Compound, Space group, Case, Theory, Average volume per atom [Å3/atom]
Pt2AgAu, P2/m, -1% biaxial strain in the (001) plane, HSE06, 15.9